Computed values

zinc molybdenum oxide in C2/c, two-dimensional structure, 2-layer / HISS / electron affinity χ: 4.65 eV
BiNbO4 in I41/a, (101) surface, 9.6 Å film / DFT-r2SCAN / electron affinity χ: 2.71 eV
Hg₃STe₂ (100) surface in Cmc2₁, 13.4 Å thin film / DFT-r2SCAN / electron affinity χ: 4.56 eV
RhPoBr in C2/m, two-dimensional structure, 2-layer / r2SCAN+rVV10 / electron affinity χ: 4.06 eV
In₇GaSe₈ (indium gallium selenide), neutral Se vacancy (V_{Se}) (site 1 of 4) in a sheet, 32-atom supercell / DFT-r2SCAN (remark: doubtful) / electron affinity χ: 4.55 eV
SnCdSCl₂ in Cmcm, two-dimensional structure, thickness 1 layer / rVV10 / electron affinity χ: 3.43 eV
MgCd2HgTe4 in R3m, (11-20) surface, 11.5 Å film / WC / electron affinity χ: 3.95 eV
cesium dibromoiodate(I) in R-3m, (11-20) facet, 12.8 Å thin film / rev-vdW-DF2 / electron affinity χ: 4.21 eV
K₂SnBr₄ (potassium tin bromide) in C2/m, (100) facet, 6.2 Å thin film / DFT-PBEsol / electron affinity χ: 2.27 eV
Ge3Si2C in I-4m2, (100) surface, 7.4 Å film, hydrogen-capped / r2SCAN+D3(BJ) / electron affinity χ: 3.58 eV
TiSnPtSe₆ (titanium tin platinum selenide) in P312, two-dimensional structure, thickness 1 layer / HISS+SOC / electron affinity χ: 5.00 eV
HgZnSe₂ (mercury zinc selenide) in Cm, (010) facet, 10.3 Å thin film / DFT-HSE06 / electron affinity χ: 4.31 eV